vdW-DF-cx gives PdNi (space group Pmmn) a N(E) within ~0.2 eV of E_F of 1.661 states/eV per atom, a spin polarization P close to the Fermi level of -80.77 % and a highest spin magnetic moment among all atomic sites of 0.810 Bohr magnetons.